DFT results

According to DFT-PBEsol, the (11-20) surface of La4In3 (R-3) (14.6 Å film) has a work function of 2.81 eV.

At the r2SCAN+SOC level, TiRu₂Si(110) (Fm3̄m) (6.3 Å thick) shows a work function of 4.41 eV.

According to DFT-HSE06, the (100) surface of RuPt4Pd3 (I4/mmm) (9.7 Å film) has a work function of 5.34 eV.

At the HSEsol level, Au₈Al(101) (I4/mmm) (14.4 Å thick) shows a work function of 4.98 eV.